DFT results

DFT-PBEsol predicts that trigonal Si3CSn2 (P3m1, #156) (at 4 GPa) has a V/N of 20 Å3/atom.